Relaxed structures from a DFT study of N on Se's site at the Se core of the 30° Shockley partial in ZnSe (F-43m)

They can include metastable forms and reference structures, such as a clean host or a free molecule. Learned potentials proposed many of the starting structures, and made any amorphous part.

The defect in the dipole's cell (NSe287Zn288, charge +1), relaxed in r2SCAN:
576
Lattice="21.4935 -19.6491 0.9503 20.2659 19.6491 -1.1305 0 0 16.0278" pbc="T T T"
Zn 13.336 10.176 -0.454
Zn 27.233 10.255 -0.509
Se 27.235 12.687 -0.462
Se 22.651 6.13 -0.355
Zn 17.985 6.913 -0.355
Zn 24.944 6.973 -0.411
Se 17.985 9.374 -0.384
Se 24.932 9.414 -0.425
Zn 20.299 10.204 -0.377
Se 13.365 12.653 -0.443
Se 20.325 12.661 -0.352
Zn 15.697 13.457 -0.367
Zn 22.64 13.5 -0.379
Zn 22.704 3.683 -0.276
Se 22.693 15.952 -0.307
Zn 18.093 16.757 -0.269
Se 25.242 -0.419 -0.076
Zn 20.583 0.402 -0.099
Zn 27.487 0.467 -0.101
Zn 13.665 0.36 0.026
Se 23.12 -3.679 0.097
Zn 18.449 -2.87 0.102
Zn 25.427 -2.877 0.117
Se 16.165 -3.706 0.19
Se 30.212 -3.621 0.227
Zn 16.219 -6.146 0.257
Zn 30.193 -6.125 0.313
Se 13.92 -6.979 0.359
Zn 11.591 -2.962 0.495
Zn 9.285 -6.162 0.577
Zn 32.566 -2.914 0.573
Se 9.278 -3.736 0.665
Se 37.248 -3.725 0.66
Zn 4.746 -2.848 0.77
Se 39.714 -0.43 0.8
Se 11.592 -0.58 0.857
Se 4.88 -0.392 0.855
Se 32.776 -0.417 0.861
Zn 2.589 0.429 0.938
Zn 9.4 0.407 0.866
Zn 37.432 0.411 0.857
Se 37.589 2.859 1.062
Zn 5.106 3.696 1.141
Se 9.784 2.835 1.241
Zn 33.083 3.79 1.207
Se 33.064 6.205 1.279
Zn 7.502 6.935 1.304
Zn 30.747 0.666 1.416
Se 30.752 3.032 1.452
Zn 12.163 3.555 1.521
Se 12.159 6.05 1.5
Zn 28.404 7.024 1.464
Se 28.401 9.448 1.481
Se 26.122 6.158 1.588
Zn 14.479 6.883 1.592
Zn 21.48 6.947 1.649
Se 14.495 9.358 1.559
Se 21.465 9.397 1.625
Zn 16.816 10.179 1.615
Zn 23.772 10.232 1.586
Se 16.849 12.645 1.637
Se 23.783 12.678 1.618
Zn 26.092 13.517 1.553
Se 16.942 2.839 1.701
Se 23.886 2.859 1.736
Zn 19.238 3.668 1.733
Zn 26.15 3.724 1.659
Se 19.176 6.12 1.655
Zn 19.171 13.474 1.655
Se 19.229 15.933 1.727
Zn 21.553 16.779 1.706
Se 21.773 -0.418 1.924
Se 28.705 -0.407 1.93
Zn 17.204 0.395 1.938
Zn 24.053 0.415 1.909
Se 14.953 -0.454 2.011
Se 24.256 -16.765 2.086
Zn 19.646 -15.947 2.129
Se 19.632 -3.685 2.113
Se 26.639 -3.666 2.143
Zn 21.929 -2.868 2.088
Se 19.703 -13.496 2.211
Se 26.655 -13.491 2.183
Zn 22.024 -12.669 2.177
Se 22.042 -10.213 2.211
Zn 24.361 -9.401 2.211
Se 24.355 -6.938 2.189
Zn 19.692 -6.135 2.192
Zn 26.674 -6.14 2.225
Zn 15.018 -2.897 2.209
Zn 28.964 -2.893 2.187
Zn 15.124 -12.653 2.301
Se 15.105 -10.223 2.346
Se 29.017 -10.235 2.274
Zn 17.416 -9.4 2.265
Se 17.388 -6.958 2.257
Se 31.362 -6.949 2.336
Zn 31.343 -9.438 2.376
Zn 12.784 -6.243 2.407
Se 12.779 -3.835 2.429
Zn 10.454 -9.408 2.5
Zn 33.7 -6.182 2.506
Se 10.449 -6.983 2.557
Se 33.748 -3.7 2.578
Zn 8.172 -2.858 2.687
Zn 36.104 -2.906 2.668
Se 5.856 -3.69 2.763
Se 8.222 -0.41 2.842
Se 36.253 -0.438 2.849
Zn 40.881 0.416 2.813
Se 1.411 -0.41 2.934
Zn 5.969 0.439 2.908
Zn 34.006 0.459 2.885
Zn 36.482 3.713 3.08
Se 6.243 2.886 3.155
Se 34.155 2.886 3.189
Zn 8.613 3.65 3.238
Se 8.652 6.121 3.324
Zn 31.906 7.013 3.303
Se 11.009 9.376 3.445
Zn 29.55 3.822 3.473
Se 29.584 6.23 3.454
Zn 10.993 6.89 3.482
Zn 27.236 10.256 3.497
Se 27.239 12.689 3.541
Se 13.422 2.794 3.575
Se 15.678 6.099 3.608
Zn 24.95 6.976 3.597
Se 17.986 9.379 3.623
Se 24.935 9.416 3.583
Zn 13.334 10.179 3.554
Zn 20.3 10.206 3.631
Se 13.366 12.655 3.564
Zn 15.698 13.459 3.641
Zn 22.634 13.498 3.63
Se 27.326 2.891 3.669
Zn 15.73 3.637 3.678
Zn 22.715 3.689 3.734
Se 22.657 6.135 3.654
Zn 17.991 6.92 3.651
Se 20.32 12.661 3.656
Se 22.679 15.949 3.701
Zn 18.094 16.758 3.741
Se 20.43 2.855 3.752
Se 25.236 -0.418 3.935
Zn 20.627 0.41 3.931
Zn 27.484 0.466 3.908
Se 18.354 -0.424 3.963
Zn 13.773 0.374 3.985
Se 20.775 -16.779 4.123
Zn 23.103 -15.942 4.093
Se 23.117 -3.677 4.107
Zn 18.471 -2.871 4.12
Zn 25.425 -2.875 4.126
Se 11.574 -0.603 4.061
Se 23.173 -13.486 4.175
Zn 18.565 -12.668 4.225
Zn 25.501 -12.671 4.187
Se 25.528 -10.207 4.217
Zn 20.881 -9.399 4.218
Se 20.86 -6.945 4.201
Se 27.867 -6.929 4.24
Zn 23.172 -6.136 4.187
Se 16.188 -3.708 4.212
Se 30.211 -3.621 4.234
Se 16.246 -13.495 4.297
Se 18.566 -10.22 4.265
Zn 27.856 -9.408 4.268
Zn 16.23 -6.148 4.273
Zn 30.193 -6.124 4.319
Zn 13.954 -9.439 4.376
Se 13.944 -7.016 4.404
Zn 11.615 -2.986 4.426
Se 11.625 -10.213 4.486
Zn 9.29 -6.159 4.576
Zn 32.566 -2.914 4.58
Se 9.29 -3.73 4.658
Se 37.249 -3.723 4.669
Zn 4.728 -2.855 4.78
Se 39.722 -0.428 4.816
Se 4.815 -0.4 4.897
Se 32.776 -0.417 4.868
Zn 9.486 0.378 4.87
Zn 37.437 0.41 4.867
Zn 2.541 0.435 4.962
Se 37.59 2.859 5.07
Se 9.809 2.815 5.241
Zn 5.086 3.707 5.157
Zn 33.084 3.791 5.216
Se 33.064 6.207 5.29
Zn 7.494 6.948 5.321
Zn 30.747 0.667 5.424
Se 30.752 3.033 5.462
Zn 12.183 3.555 5.532
Se 12.163 6.051 5.503
Zn 28.406 7.027 5.472
Se 28.404 9.452 5.487
Se 26.124 6.161 5.597
Zn 14.482 6.886 5.598
Se 14.496 9.361 5.566
Se 21.467 9.398 5.632
Zn 16.817 10.181 5.624
Zn 23.773 10.233 5.593
Se 16.85 12.647 5.645
Se 23.786 12.68 5.623
Zn 26.096 13.519 5.557
Se 16.941 2.843 5.708
Se 23.888 2.86 5.749
Zn 19.238 3.668 5.74
Zn 26.151 3.725 5.669
Se 19.177 6.121 5.662
Zn 21.481 6.948 5.656
Zn 19.172 13.475 5.666
Se 19.232 15.934 5.738
Zn 21.557 16.78 5.722
Se 28.704 -0.406 5.937
Zn 17.168 0.396 5.946
Zn 24.058 0.417 5.928
Se 14.905 -0.437 6.021
Se 21.779 -0.416 5.96
Se 24.239 -16.761 6.095
Zn 19.648 -15.948 6.139
Se 19.634 -3.682 6.138
Zn 21.932 -2.867 6.103
Se 19.704 -13.497 6.219
Se 26.649 -13.482 6.194
Zn 22.026 -12.67 6.187
Se 22.043 -10.214 6.218
Zn 24.363 -9.401 6.22
Se 24.356 -6.938 6.196
Zn 19.692 -6.132 6.209
Zn 26.675 -6.141 6.232
Se 26.64 -3.667 6.15
Zn 15.005 -2.882 6.203
Zn 28.964 -2.893 6.194
Zn 15.124 -12.65 6.32
Se 29.015 -10.227 6.283
Zn 17.416 -9.395 6.279
Se 17.388 -6.952 6.281
Se 31.362 -6.948 6.342
Se 15.106 -10.219 6.381
Zn 31.344 -9.437 6.384
Zn 12.776 -6.194 6.408
Se 12.754 -3.781 6.415
Zn 10.458 -9.4 6.504
Zn 33.7 -6.182 6.514
Se 10.452 -6.975 6.557
Se 33.748 -3.699 6.585
Zn 36.104 -2.907 6.676
Zn 8.178 -2.847 6.683
Se 5.862 -3.689 6.761
Se 8.238 -0.406 6.819
Zn 40.887 0.414 6.836
Se 36.253 -0.439 6.856
Zn 5.987 0.437 6.898
Zn 34.007 0.459 6.892
Se 1.419 -0.41 6.975
Zn 36.484 3.711 7.089
Se 6.248 2.886 7.152
Se 34.156 2.886 7.197
Zn 8.621 3.639 7.232
Se 8.655 6.115 7.326
Zn 31.908 7.028 7.311
Zn 29.551 3.829 7.481
Se 29.586 6.238 7.463
Zn 10.995 6.889 7.486
Se 11.009 9.375 7.451
Zn 27.236 10.259 7.503
Se 27.241 12.691 7.545
Se 13.418 2.802 7.587
Se 15.678 6.102 7.614
Zn 24.946 6.975 7.605
Se 17.989 9.381 7.63
Se 24.935 9.416 7.59
Zn 13.335 10.177 7.562
Zn 20.303 10.209 7.638
Se 13.366 12.653 7.572
Zn 22.645 13.502 7.638
Se 27.329 2.894 7.678
Zn 15.72 3.639 7.683
Zn 22.706 3.685 7.743
Se 22.653 6.132 7.663
Zn 17.991 6.921 7.658
Se 20.329 12.664 7.664
Zn 15.697 13.457 7.65
Se 22.701 15.954 7.71
Se 20.418 2.852 7.764
Zn 18.094 16.756 7.751
Se 11.515 -0.569 7.854
Se 25.243 -0.418 7.948
Zn 20.581 0.405 7.947
Zn 27.489 0.469 7.918
Se 18.293 -0.416 7.994
Zn 13.685 0.363 8.015
Se 20.777 -16.78 8.134
Zn 23.105 -15.943 8.111
Se 23.121 -3.678 8.119
Zn 18.447 -2.862 8.133
Zn 25.428 -2.876 8.135
Se 23.174 -13.487 8.186
Zn 18.567 -12.668 8.234
Zn 25.502 -12.673 8.203
Se 25.53 -10.208 8.227
Zn 20.884 -9.4 8.226
Se 20.865 -6.947 8.211
Se 27.868 -6.93 8.248
Zn 23.176 -6.137 8.195
Se 16.157 -3.686 8.226
Se 30.212 -3.621 8.24
Se 16.249 -13.497 8.308
Se 18.57 -10.22 8.274
Zn 27.857 -9.409 8.281
Zn 16.212 -6.127 8.286
Zn 30.193 -6.124 8.326
Zn 13.941 -9.385 8.394
Se 13.911 -6.952 8.434
Zn 11.592 -2.875 8.428
Se 11.624 -10.197 8.497
Zn 9.291 -6.152 8.574
Se 9.293 -3.729 8.649
Zn 32.566 -2.914 8.587
Se 37.25 -3.725 8.677
Zn 4.756 -2.848 8.788
Se 39.717 -0.431 8.828
Zn 9.568 0.378 8.848
Se 4.899 -0.394 8.935
Se 32.776 -0.417 8.873
Zn 37.434 0.408 8.876
Zn 2.606 0.427 8.987
Se 37.592 2.856 9.078
Se 9.806 2.825 9.241
Zn 5.111 3.694 9.169
Zn 33.085 3.796 9.222
Se 33.065 6.212 9.296
Zn 7.506 6.931 9.333
Zn 30.75 0.671 9.43
Se 30.754 3.037 9.468
Zn 12.168 3.563 9.539
Se 12.161 6.057 9.51
Zn 28.406 7.036 9.479
Se 28.407 9.462 9.496
Se 26.124 6.164 9.604
Zn 14.48 6.881 9.608
Se 14.497 9.357 9.574
Se 21.467 9.395 9.64
Zn 16.817 10.178 9.632
Zn 23.774 10.235 9.601
Se 23.796 12.683 9.631
Zn 26.108 13.526 9.565
Se 16.913 2.835 9.718
Zn 26.149 3.728 9.675
Se 19.168 6.113 9.67
Zn 21.473 6.943 9.664
Se 16.852 12.645 9.653
Zn 19.175 13.474 9.672
Se 19.238 15.933 9.745
Zn 21.566 16.776 9.726
Se 23.885 2.86 9.756
Zn 19.215 3.658 9.751
Se 28.71 -0.405 9.945
Zn 24.049 0.416 9.932
Se 21.768 -0.419 9.96
Zn 17.064 0.389 9.98
Se 24.26 -16.765 10.104
Zn 19.648 -15.949 10.148
Se 19.625 -3.683 10.141
Zn 21.924 -2.869 10.109
Se 14.772 -0.42 10.087
Se 19.706 -13.499 10.226
Se 26.657 -13.492 10.205
Zn 22.027 -12.671 10.196
Se 22.046 -10.216 10.226
Zn 24.364 -9.402 10.228
Se 24.359 -6.939 10.203
Zn 19.69 -6.132 10.212
Zn 26.677 -6.14 10.239
Se 26.643 -3.667 10.158
Zn 14.958 -2.856 10.21
Zn 28.967 -2.892 10.201
Zn 15.122 -12.64 10.322
Se 29.018 -10.238 10.292
Zn 17.416 -9.389 10.283
Se 17.384 -6.947 10.282
Se 31.361 -6.95 10.349
Se 15.103 -10.207 10.378
Zn 31.343 -9.439 10.39
Zn 12.736 -6.083 10.439
Zn 10.458 -9.379 10.514
Zn 33.699 -6.183 10.521
Se 12.674 -3.651 10.47
Se 10.444 -6.95 10.569
Se 33.747 -3.7 10.592
Zn 8.218 -2.859 10.688
Zn 36.103 -2.908 10.683
Se 5.891 -3.681 10.771
Zn 40.894 0.414 10.838
Se 8.441 -0.421 10.861
Se 36.249 -0.44 10.864
Zn 6.143 0.419 10.933
Zn 34.004 0.459 10.898
Se 1.426 -0.413 10.971
Zn 36.483 3.711 11.093
Se 6.286 2.875 11.163
Se 34.156 2.886 11.203
Zn 8.661 3.615 11.264
Se 8.665 6.098 11.343
Zn 31.908 7.031 11.316
Zn 29.551 3.831 11.486
Se 29.587 6.239 11.468
Zn 10.996 6.892 11.494
Se 11.01 9.378 11.459
Zn 27.242 10.275 11.511
Se 13.341 2.709 11.586
Se 15.655 6.056 11.621
Zn 24.946 6.98 11.611
Se 17.981 9.361 11.637
Se 24.941 9.423 11.597
Zn 13.336 10.177 11.568
Zn 20.295 10.199 11.644
Se 13.366 12.654 11.579
Se 27.258 12.711 11.556
Zn 22.643 13.498 11.643
Se 27.329 2.894 11.682
Zn 15.65 3.574 11.689
Zn 22.7 3.684 11.748
Se 22.653 6.132 11.669
Zn 17.968 6.895 11.664
Se 20.327 12.657 11.67
Zn 15.698 13.458 11.655
Se 22.705 15.95 11.715
Se 20.411 2.848 11.767
Zn 18.095 16.756 11.754
Se 25.243 -0.419 11.948
Zn 20.567 0.401 11.943
Zn 27.488 0.469 11.921
Se 18.278 -0.425 11.979
Zn 13.273 0.203 12.009
Se 20.784 -16.781 12.14
Zn 23.113 -15.947 12.114
Se 23.122 -3.681 12.12
Zn 18.43 -2.872 12.133
Zn 25.428 -2.876 12.14
Se 23.176 -13.49 12.193
Zn 18.567 -12.669 12.238
Zn 25.504 -12.675 12.208
Se 25.531 -10.21 12.234
Zn 20.885 -9.401 12.231
Se 20.866 -6.949 12.213
Zn 23.176 -6.138 12.2
Se 16.137 -3.682 12.225
Se 30.212 -3.622 12.248
Se 16.249 -13.497 12.307
Se 18.571 -10.222 12.275
Zn 27.858 -9.409 12.284
Se 27.868 -6.931 12.254
Zn 16.211 -6.121 12.286
Zn 30.194 -6.126 12.334
Zn 13.937 -9.375 12.387
Se 13.906 -6.94 12.414
Se 11.623 -10.193 12.5
Zn 11.579 -2.583 12.487
N 11.584 -0.641 12.452
Zn 9.308 -6.107 12.59
Zn 32.566 -2.914 12.594
Se 9.337 -3.678 12.676
Se 37.25 -3.725 12.682
Zn 4.764 -2.856 12.792
Se 39.716 -0.431 12.827
Se 4.909 -0.401 12.9
Se 32.775 -0.417 12.88
Zn 9.893 0.228 12.855
Zn 37.433 0.409 12.879
Zn 2.614 0.427 12.972
Se 37.592 2.857 13.083
Zn 5.117 3.688 13.165
Zn 33.083 3.794 13.227
Se 9.843 2.746 13.257
Se 33.064 6.209 13.299
Zn 7.503 6.941 13.329
Zn 30.747 0.669 13.435
Se 30.753 3.035 13.473
Zn 12.158 3.577 13.523
Se 12.165 6.06 13.518
Zn 28.405 7.033 13.485
Se 28.405 9.459 13.502
Se 26.123 6.162 13.609
Zn 14.486 6.881 13.61
Se 14.498 9.356 13.579
Se 21.464 9.392 13.646
Zn 16.818 10.178 13.635
Zn 23.771 10.233 13.606
Se 23.793 12.681 13.638
Zn 26.105 13.525 13.572
Se 16.9 2.827 13.719
Zn 26.149 3.727 13.68
Se 19.163 6.107 13.675
Zn 21.469 6.94 13.669
Se 16.851 12.644 13.658
Zn 19.174 13.473 13.676
Se 19.236 15.932 13.748
Zn 21.563 16.777 13.726
Se 23.885 2.859 13.758
Zn 19.207 3.651 13.752
Se 21.773 -0.422 13.949
Zn 17.035 0.379 13.944
Zn 24.052 0.416 13.931
Se 14.737 -0.446 14.01
Se 28.707 -0.406 13.95
Se 24.266 -16.768 14.108
Se 19.627 -3.687 14.134
Zn 21.925 -2.872 14.108
Zn 19.649 -15.949 14.152
Se 19.705 -13.499 14.231
Se 26.659 -13.496 14.207
Zn 22.026 -12.672 14.2
Se 22.045 -10.216 14.232
Zn 24.364 -9.402 14.233
Se 24.358 -6.94 14.21
Zn 19.692 -6.136 14.214
Zn 26.676 -6.141 14.246
Se 26.642 -3.668 14.163
Zn 14.964 -2.871 14.242
Zn 28.966 -2.893 14.208
Zn 15.123 -12.647 14.321
Se 29.016 -10.232 14.296
Zn 17.417 -9.395 14.283
Se 17.387 -6.954 14.275
Se 15.105 -10.215 14.365
Zn 31.344 -9.438 14.398
Se 31.361 -6.949 14.357
Zn 12.735 -6.108 14.42
Se 12.672 -3.672 14.432
Zn 10.457 -9.386 14.52
Zn 33.699 -6.182 14.527
Se 10.44 -6.958 14.578
Se 33.747 -3.7 14.599
Zn 36.103 -2.907 14.689
Zn 8.207 -2.85 14.698
Se 5.884 -3.681 14.785
Se 8.405 -0.405 14.789
Zn 40.891 0.415 14.836
Se 36.249 -0.439 14.868
Zn 6.107 0.422 14.896
Zn 34.003 0.459 14.904
Se 1.423 -0.412 14.957
Zn 36.482 3.71 15.098
Se 6.277 2.875 15.168
Se 34.155 2.885 15.208
Zn 8.647 3.628 15.223
Se 8.662 6.106 15.333
Zn 31.907 7.021 15.322
Zn 29.55 3.826 15.492
Se 29.585 6.234 15.474
Zn 10.995 6.89 15.502
Se 11.01 9.375 15.466
Se 13.391 2.785 15.598
Se 15.671 6.088 15.631
Se 27.328 2.892 15.688
Zn 15.704 3.622 15.706
Se 20.415 2.849 15.767
Se 18.298 -0.426 15.939
Se 20.782 -16.78 16.146
Zn 23.112 -15.946 16.115
Se 23.174 -13.489 16.197
Zn 18.566 -12.669 16.243
Zn 25.503 -12.675 16.208
Se 25.529 -10.21 16.239
Zn 20.883 -9.401 16.236
Se 20.864 -6.948 16.218
Zn 23.175 -6.137 16.206
Se 16.247 -13.498 16.311
Se 18.569 -10.222 16.28
Zn 27.856 -9.409 16.291
Se 27.867 -6.93 16.262
Zn 13.944 -9.408 16.378
Se 11.623 -10.204 16.504
